DFT results

crystal & case & theory & d(O–H) at the transition state for the bond being cleaved [Å] & magnitude of the TS imaginary frequency with the slab atoms held fixed [cm^-1] & Q_ads^TS (Bader, net) [e] & change in forward activation energy on including zero-point energy [eV] \\
\hline
dissociation of adsorbed HCOOH into adsorbed HCOO and H on Rh(111) with 1.3 preadsorbed Cp ligands per nm² & 1.57 nm² of surface per periodic cell & rev-vdW-DF2 & 1.42 & 831 & -0.38 & -0.19 \\